Compound; Space group; System; Method; Remark; Result
Ti2N (dititanium nitride); P42/mnm, No. 136; oxygen interstitial (O_i), O at its preferred site, with 6 Ti and 2 N in its coordination shell; r²SCAN; -; "vibrational energy ħω of O in the fixed host (lowest of three modes) 34 meV; vibrational energy ħω of O in the fixed host (middle of three modes) 48 meV; vibrational energy ħω of O in the fixed host (highest of three modes) 78 meV"
densified a-SiO2; -; one H2 molecule, diffusion bottleneck of a single cell, in an Si6O6 ring, centered 1.85 Å from the closest atom of the guest-free glass, closest contact d(H–O) = 2.06 Å; rev-vdW-DF2 on r2SCAN+rVV10 geometries; "not checked against measurements; the glass is a bond-switching model"; "barrier to permeation (highest point of the easiest path through the glass, relative to the free gas) 1.13 eV; barrier to diffusion (highest point of the easiest path through the glass, relative to the lowest site) 1.14 eV"
hydrogenated a-SiC containing 42 atom % H (Si40C44H60 supercell); -; reaction Si-C + HF → Si-F + H-C of one molecule with one Si-C bond, one site picked for a low TS, d(Si–C) = 1.9 Å, CN(attacked Si) = 4 C, CN(leaving C) = 4 Si, ∠Si–C–Si = 84°, 104°, 136° to the bond; PBE0-D3(BJ) on r2SCAN+rVV10 geometries; "not checked against measurements; the glass is a bond-switching model"; energy of the molecule beside the bond before it reacts (relative to the free gas and the empty glass) -0.37 eV
amorphous In-Ga oxide (In:Ga = 3:1); -; "O atom (bonded to 3 In and 1 Ga; 2.92 Å from the defect) at an O vacancy (charge 0; the missing O was bonded to 3 In and 1 Ga; nearest metals Ga at 1.5 Å, In at 1.8 Å, In at 2.4 Å, In at 3.3 Å and Ga at 3.3 Å)"; HSE06 on r2SCAN geometries; "such values missed their lab check; a learned potential made the glass"; quadrupole coupling C_Q of ¹⁷O 3.41 MHz
zincblende Si0.5Ge0.5; F-43m, No. 216; vacancy–carbon defect pair (VSi–CSi), an ordered alloy, charge -1, spin 1/2, about Cs symmetry, nucleus: Ge with 1 C at 2.09 Å and 2 Si at 2.50 to 2.51 Å, 3.53 Å from the atom with the most spin; PBEsol on HSE06 geometries; "the ground state is unsure; may be spin-contaminated"; net spin on the atom (in its Voronoi cell) -0.011 electrons
Si2N2O-on-silicon system with (001) substrate orientation; -; model's 2 Si atoms bonded to three Si and one H in the Si in a stack; PBEsol on HSE06 geometries; "atoms' shifts narrowly missed their lab check; one small model of the interface; the frozen core made Si's shifts 12% too large in test molecules"; "mean initial-state Si 2p binding-energy shift (relative to the mean line inside the Si) -0.02 eV; lowest initial-state Si 2p binding-energy shift (relative to the mean line inside the Si) -0.04 eV; highest initial-state Si 2p binding-energy shift (relative to the mean line inside the Si) 0.00 eV"
clean W(110); -; "reaction [C4H10O3P]H* + Hf(MeCp)2Me(OMe) → [C4H10O3P]Hf(MeCp)2(OMe)* + CH4 (Hf(MeCp)2Me(OMe) = methoxo(methyl)bis(methylcyclopentadienyl)hafnium) at a full inhibitor layer of butylphosphonic acid (bound by BuPO3H2 → PC4H10O3* + ½ H2; 5.4 per nm²), simulation cell cross-section 1.48 nm²"; r2SCAN+rVV10; "not checked against measurements; from a constrained structure, not a true saddle"; "transition-state energy (relative to the separated reactants) 4.58 eV; activation barrier (from the adsorbed state) 5.21 eV"
bare RuAl(110); -; "surface Ru atom (bonded to 6 Al and 4 Ru, and to Si of the adsorbate; 0.1 Å below the adsorbate-free surface's top heavy atom) beside intact adsorbed SiF4, coverage 1.00 per nm²"; r2SCAN on r2SCAN+rVV10 geometries; "partly dissociated, with a bond stretched by over 18%; at best metastable, as a reacted form is lower"; "Bader charge of Ru (ground state) -1.77 e; Bader charge of Ru (with the core hole, counting its charge) -1.71 e"
ilmenite-type CaTiO3; -; stress-free; PBEsol; "not checked against measurements; the ilmenite-type cell's phonons weren't tested"; energy relative to the perovskite phase 233.5 meV per formula unit
isolated system of one neutral zirconium atom and one neutral mercury atom; -; lowest-lying state found, classical elastic scattering, repulsive part of the interaction, vs. relative kinetic energy; scalar-relativistic CCSD(T); not checked against measurements; momentum-transfer cross section (at 100 eV) 5.45 Å²
amorphous HfO2 with a surface OH density of 6.7 nm⁻²; -; "surface O atom (bonded to 3 Hf; 3.9 Å below the adsorbate-free surface's top heavy atom) beside reacted HCl (split into Cl (on Hf) and H (on O)), coverage = 0.84/nm2"; r2SCAN+rVV10; "one small patch, and a learned potential made the glass; other products may be lower"; "shortest bond length O-Hf 2.00 Å; longest bond length O-Hf 2.17 Å"
isolated system of one neutral nickel atom and one neutral yttrium atom; -; lowest-lying state found, unrestricted orbitals; scalar-relativistic r2SCAN; -; "net number of unpaired spins (1.2 Å apart) 1; net number of unpaired spins (1.3 Å apart) 1; net number of unpaired spins (1.5 Å apart) 1; net number of unpaired spins (1.6 Å apart) 1; net number of unpaired spins (1.8 Å apart) 1; net number of unpaired spins (2 Å apart) 1"
Er-doped polar orthorhombic ZrO2 (Pca2₁) with Er on 6.25% of cation sites and charge-compensating vacancies on 1.56% of O sites; -; zero stress, single Zr30Er2O63 SQS cell, homogeneous polarization switching with polar and spacer layers interchanged; LDA; "the same calculation in r2SCAN+rVV10 missed its lab check; real films switch at far lower fields"; "intrinsic coercive field from the path's steepest slope (forward) 8.5 MV/cm; intrinsic coercive field from the path's steepest slope (backward) 6.6 MV/cm"
ZrO2 (Pca2₁) doped with Ti at 6.25% of the cation sublattice; -; (111)-oriented film at +1% epitaxial strain, biaxial, one Zr30Ti2O64 special quasirandom structure, uniform switching through the Pbcm phase, oxygen ions passing through the cation planes; HSE06 on r2SCAN+rVV10 geometries; -; calculated band gap (at the transition state) 4.69 eV
fluorinated α-Al2O3(0001), with 10.2 F per nm²; -; reaction Al* + F* + HBr(g) → AlBr* + HF(g) at a top Al atom (originally bonded to 3 F and 3 O), in a rebuilt form of the surface, 1.37 nm² cell; HSE06-D3(BJ)//r2SCAN+rVV10; "not checked against measurements; the starting site has a lower form; the surface has many rebuilt forms, and lower ones may exist"; reaction energy of the ligand's uptake 0.06 eV
clean Ir(111); -; Hf atom (bonded to 3 N and 5 C) of intact adsorbed HfCp(NMe2)3, coverage = 0.98/nm2; r2SCAN ΔSCF on r2SCAN+rVV10 geometries; "not checked against measurements; less sure for a transition metal in a compound"; "core-level Hf 4f7/2 binding-energy shift (relative to Hf bonded to 3 N and 5 C in gaseous HfCp(NMe2)3, after adding the adsorbate-free surface's work function) 1.10 eV; initial-state part of the Hf 4f7/2 shift (relative to Hf bonded to 3 N and 5 C in gaseous HfCp(NMe2)3, after adding the adsorbate-free surface's work function) 3.33 eV; final-state (screening) part of the Hf 4f7/2 shift (relative to Hf bonded to 3 N and 5 C in gaseous HfCp(NMe2)3, after adding the adsorbate-free surface's work function) -2.23 eV"